Calculated properties

Compound & Space group & System & Functional & Mean bond length d_C–Si from the defect C to its 3 nearest Si atoms (64-atom host supercell, 1×1×1 k-mesh) [angstrom] \\
\hline
diamond cubic Si & Fd3̄m, no. 227 & Cᵢ-In_Si, q = -1, point group Cs & HSE06 at r²SCAN's lattice & 1.766 \\